rhombohedral GaZnMg4 (space group R-3m, No. 166) was studied in r²SCAN, where its density of electronic states at εF equals 0.43 per eV per atom.
Within r²SCAN, tetragonal Ni2ScGe2 (space group P4/nmm, No. 129) is found to have a density of electronic states at εF of 0.56 per eV per atom.